Q: What does r²SCAN with spin-orbit coupling give for chalcopyrite CdSiAs2 [I-42d]?
A: The E_inv (r2SCAN, negative for inverted bands) is 1.13 eV.

Q: What does r²SCAN with spin-orbit coupling give for HfMo2 [No. 194]?
A: The E_inv (r2SCAN, negative for inverted bands) is -0.92 eV.

Q: What does r²SCAN with spin-orbit coupling give for In8BiAs7 [F-43m]?
A: The E_inv (r2SCAN, negative for inverted bands) is -0.58 eV.

Q: What does r²SCAN with spin-orbit coupling give for Sr2AuSb [No. 225]?
A: The E_inv (r2SCAN, negative for inverted bands) is 0.67 eV.

Task: estimate the r²SCAN with spin-orbit coupling result for IrGeAs [No. 14].
Answer: E_inv (r2SCAN, negative for inverted bands) 0.55 eV